cubic Y2O3 (Ia-3), Cl on O's site, charge +1 by r²SCAN (remark: such values missed their lab check) -> initial-state O 1s binding-energy shift from the perfect crystal (one atom 2.9 Å from the defect's centre, the lower in value of 2 sorts there) 0.21 eV, initial-state O 1s binding-energy shift from the perfect crystal (one atom 2.9 Å from the defect's centre, the higher in value of 2 sorts there) 0.29 eV, initial-state O 1s binding-energy shift from the perfect crystal (mean over 2 atoms 3.1 Å from the defect's centre) 0.36 eV, initial-state O 1s binding-energy shift from the perfect crystal (one atom 3.2 Å from the defect's centre, the lower in value of 2 sorts there) 0.26 eV, initial-state O 1s binding-energy shift from the perfect crystal (one atom 3.2 Å from the defect's centre, the higher in value of 2 sorts there) 0.38 eV, initial-state O 1s binding-energy shift from the perfect crystal (one atom 3.3 Å from the defect's centre) 0.25 eV